DFT results

We ran r2SCAN on an O atom (bonded to 2 In and 2 Zn; 2.87 Å from the defect) at an O vacancy holding one H (charge -1; as H on metal; the missing O was bonded to 2 In and 1 Zn; nearest metals In at 1.9 Å, Zn at 2.1 Å, In at 2.2 Å, In at 3.2 Å and Zn at 3.6 Å) in a-InZnO (In:Zn = 1:1) (remark: not checked against measurements; a learned potential made the glass; the structure isn't a minimum in HSE06; it may ionize in a larger cell; metals trap two of the electrons, and in HSE06 such forms are almost never as stable as charge +1; without the cell's charged background, about 0.2 eV higher per unit of positive charge; with the core hole its sign may differ) and found that its initial-state O 1s core-level binding energy shift relative to the O average in the defect-free film is 0.48 eV and its ΔEB(O 1s, initial state) with respect to the same site in the defect-free cell is -0.05 eV.

When an O atom (bonded to 3 In; 3.13 Å from the defect) at an O vacancy (charge 0; the missing O was bonded to 2 In and 1 Ga; nearest metals Ga at 1.6 Å, In at 2.0 Å, In at 2.6 Å, In at 2.9 Å and In at 3.7 Å) in amorphous In-Ga oxide (In:Ga = 3:1) is calculated with r2SCAN (remark: not checked against measurements; a learned potential made the glass; with the core hole its sign may differ), the initial-state O 1s core-level binding energy shift relative to the O average in the defect-free film is -0.48 eV and the ΔEB(O 1s, initial state) with respect to the same site in the defect-free cell is -0.03 eV.

When an O atom (bonded to 4 In; 2.99 Å from the defect) at an O vacancy holding one H (charge -1; as H on metal; the missing O was bonded to 3 In; nearest metals In at 2.1 Å, In at 2.2 Å, In at 2.4 Å, Ga at 2.9 Å and In at 3.5 Å) in amorphous In-Ga-Zn oxide (In:Ga:Zn = 10:1:1) is calculated with r2SCAN (remark: not checked against measurements; a learned potential made the glass; it may ionize in a larger cell; metals trap two of the electrons, and in HSE06 such forms are almost never as stable as charge +1; includes a lasting rearrangement of the glass; without the cell's charged background, about 0.2 eV higher per unit of positive charge; with the core hole its sign may differ), the initial-state O 1s core-level binding energy shift relative to the O average in the defect-free film is 0.23 eV and the ΔEB(O 1s, initial state) with respect to the same site in the defect-free cell is 0.10 eV.

We ran r2SCAN on an O atom (bonded to 1 In, 1 Ga and 1 Zn; to 2 In, 1 Ga and 1 Zn without the defect; 2.35 Å from the defect) at an O vacancy holding one H (charge +1; as H on metal; the missing O was bonded to 1 In, 1 Ga and 2 Zn; nearest metals Zn at 1.7 Å, Zn at 1.9 Å, Ga at 2.2 Å, In at 2.5 Å and Zn at 3.1 Å) in low-density a-InGaZnO4 (ρ = 4.75 g/cm³) (remark: not checked against measurements; a learned potential made the glass; without the cell's charged background, about 0.2 eV higher per unit of positive charge; with the core hole its sign may differ) and found that its initial-state O 1s core-level binding energy shift relative to the O average in the defect-free film is -0.03 eV and its ΔEB(O 1s, initial state) with respect to the same site in the defect-free cell is 0.04 eV.

When an O atom (bonded to 3 In; to 4 In without the defect; 2.79 Å from the defect) at an O vacancy (charge +2; the missing O was bonded to 3 In; nearest metals In at 2.2 Å, In at 2.4 Å, In at 2.6 Å, In at 3.2 Å and In at 3.6 Å) in amorphous In2O3 is calculated with r2SCAN (remark: not checked against measurements; a learned potential made the glass; without the cell's charged background, about 0.2 eV higher per unit of positive charge; with the core hole its sign may differ), the initial-state O 1s core-level binding energy shift relative to the O average in the defect-free film is 0.07 eV and the ΔEB(O 1s, initial state) with respect to the same site in the defect-free cell is -0.01 eV.

We ran r2SCAN on an O atom (bonded to 1 In and 2 Zn; to 1 In and 3 Zn without the defect; 2.56 Å from the defect) at interstitial H (charge -1; as a hydroxyl; nearest metals Zn at 2.2 Å, Zn at 2.4 Å, Zn at 2.4 Å, In at 2.6 Å and Zn at 2.7 Å) in amorphous In-Zn oxide (In:Zn = 1:3) (remark: not checked against measurements; a learned potential made the glass; it may ionize in a larger cell; metals trap two of the electrons, and in HSE06 such forms are almost never as stable as charge +1; includes a lasting rearrangement of the glass; without the cell's charged background, about 0.2 eV higher per unit of positive charge; with the core hole its sign may differ) and found that its initial-state O 1s core-level binding energy shift relative to the O average in the defect-free film is -0.40 eV and its ΔEB(O 1s, initial state) with respect to the same site in the defect-free cell is -0.09 eV.

When an O atom (bonded to 2 In, 1 Ga and 1 Zn; 2.85 Å from the defect) at an O vacancy (charge +2; the missing O was bonded to 1 In, 1 Ga and 2 Zn; nearest metals Zn at 2.0 Å, Zn at 2.3 Å, In at 2.6 Å, Ga at 2.9 Å and Ga at 3.2 Å) in amorphous 5:1:3 indium-gallium-zinc oxide is calculated with r2SCAN (remark: not checked against measurements; a learned potential made the glass; includes a lasting rearrangement of the glass; without the cell's charged background, about 0.2 eV higher per unit of positive charge; with the core hole its sign may differ), the initial-state O 1s core-level binding energy shift relative to the O average in the defect-free film is 0.23 eV and the ΔEB(O 1s, initial state) with respect to the same site in the defect-free cell is -0.03 eV.

We ran r2SCAN on an O atom (bonded to 3 Ga; 3.00 Å from the defect) at an O vacancy holding one H (charge +1; as H on metal; the missing O was bonded to 3 Ga; nearest metals Ga at 2.0 Å, Ga at 2.2 Å, Ga at 2.7 Å, Ga at 3.0 Å and Ga at 3.3 Å) in a-InGaO (In:Ga = 1:5) (remark: not checked against measurements; a learned potential made the glass; includes a lasting rearrangement of the glass; without the cell's charged background, about 0.2 eV higher per unit of positive charge; with the core hole its sign may differ) and found that its initial-state O 1s core-level binding energy shift relative to the O average in the defect-free film is 0.45 eV and its ΔEB(O 1s, initial state) with respect to the same site in the defect-free cell is 0.58 eV.

We ran r2SCAN on an O atom (neighbours Ga at 1.81 Å (which has 4 O), Zn at 1.91 Å (4 O), Zn at 1.93 Å (4 O); 3.76 Å from the defect) at an O vacancy (charge 0; the missing O was bonded to 2 Ga and 1 Zn; nearest metals Ga at 1.6 Å, Ga at 1.6 Å, Zn at 2.9 Å, Zn at 3.4 Å and Zn at 3.4 Å) in a-GaZnO (Ga:Zn = 1:2) (remark: not checked against measurements; a learned potential made the glass; includes a lasting rearrangement of the glass; with the core hole its sign may differ) and found that its initial-state O 1s core-level binding energy shift relative to the O average in the defect-free film is 0.04 eV and its ΔEB(O 1s, initial state) with respect to the same site in the defect-free cell is -1.00 eV.

We ran r2SCAN on an O atom (bonded to 1 In, 2 Ga and 1 Zn; to 1 In, 1 Ga and 1 Zn without the defect; 3.85 Å from the defect) at an O vacancy (charge +2; the missing O was bonded to 1 In and 2 Ga; nearest metals Ga at 2.2 Å, In at 2.6 Å, Ga at 3.0 Å, Zn at 3.4 Å and In at 3.5 Å) in amorphous 1:3:2 indium-gallium-zinc oxide (remark: not checked against measurements; a learned potential made the glass; includes a lasting rearrangement of the glass; without the cell's charged background, about 0.2 eV higher per unit of positive charge; with the core hole its sign may differ) and found that its initial-state O 1s core-level binding energy shift relative to the O average in the defect-free film is -0.01 eV and its ΔEB(O 1s, initial state) with respect to the same site in the defect-free cell is 0.11 eV.

When an O atom (bonded to 1 In, 1 Ga and 2 Zn; 2.85 Å from the defect) at an O vacancy holding one H (charge -1; as H on metal; the missing O was bonded to 1 Ga and 2 Zn; nearest metals Ga at 1.8 Å, Zn at 2.0 Å, Zn at 2.6 Å, Zn at 3.2 Å and Zn at 3.7 Å) in amorphous 1:1:2 indium-gallium-zinc oxide is calculated with r2SCAN (remark: not checked against measurements; a learned potential made the glass; it may ionize in a larger cell; metals trap two of the electrons, and in HSE06 such forms are almost never as stable as charge +1; includes a lasting rearrangement of the glass; without the cell's charged background, about 0.2 eV higher per unit of positive charge; with the core hole its sign may differ), the initial-state O 1s core-level binding energy shift relative to the O average in the defect-free film is 0.21 eV and the ΔEB(O 1s, initial state) with respect to the same site in the defect-free cell is 0.01 eV.

We ran r2SCAN on an O atom (bonded to 1 In and 2 Ga; to 2 In and 2 Ga without the defect; 2.66 Å from the defect) at an O vacancy (charge 0; the missing O was bonded to 3 In and 1 Ga; nearest metals In at 2.1 Å, In at 2.1 Å, Ga at 2.2 Å, In at 2.4 Å and In at 2.6 Å) in amorphous 3:1:1 indium-gallium-zinc oxide (remark: not checked against measurements; a learned potential made the glass; it may ionize in a larger cell; with the core hole its sign may differ) and found that its initial-state O 1s core-level binding energy shift relative to the O average in the defect-free film is 0.61 eV and its ΔEB(O 1s, initial state) with respect to the same site in the defect-free cell is 0.50 eV.